Simulation summary

With r2SCAN, we obtain for an O atom (bonded to 3 In and 1 Zn; 3.29 Å from the defect) at interstitial H (charge -1; as H on metal; nearest metals Zn at 1.8 Å, In at 1.9 Å, Zn at 2.0 Å, Zn at 3.0 Å and In at 3.1 Å) in a-InZnO (In:Zn = 1:1) (remark: such values missed their lab check; a learned potential made the glass; it may ionize in a larger cell; usually not the lowest form at this charge) a quadrupole coupling C_Q of ¹⁷O of -2.26 MHz and a field-gradient asymmetry η of 0.30.
Calculations on an O atom (bonded to 1 In and 1 Ga at 1.77 to 2.01 Å) in amorphous InGaZnO4 generated with a cooling rate of 3 K/ps (melt-quench model no. 7, without defects) with r2SCAN with semicore states (remark: such values missed their lab check; a learned potential made the glass) yield a quadrupole coupling C_Q of ¹⁷O of 4.91 MHz.
Calculations on an O atom (bonded to 2 In and 1 Ga; 3.94 Å from the defect) at interstitial H (charge -1; as a hydroxyl; nearest metals Zn at 2.4 Å, Ga at 2.5 Å, In at 2.7 Å, In at 2.7 Å and In at 2.7 Å) in amorphous In-Ga-Zn oxide (In:Ga:Zn = 2:1:3) with HSE06 on r2SCAN geometries (remark: such values missed their lab check; a learned potential made the glass; metals trap two of the electrons, and in HSE06 such forms are almost never as stable as charge +1; includes a lasting rearrangement of the glass) yield a quadrupole coupling C_Q of ¹⁷O of 5.04 MHz.
With HSE06 on r2SCAN geometries, we obtain for an O atom (bonded to 4 In; 2.83 Å from the defect) at an O vacancy holding one H (charge +1; as H on metal; the missing O was bonded to 4 In; nearest metals In at 2.1 Å, In at 2.3 Å, In at 2.3 Å, In at 2.5 Å and Ga at 3.5 Å) in amorphous mixed oxide of indium, gallium and zinc in the atomic proportions 3:1:2 (remark: such values missed their lab check; a learned potential made the glass) a quadrupole coupling C_Q of ¹⁷O of -1.83 MHz.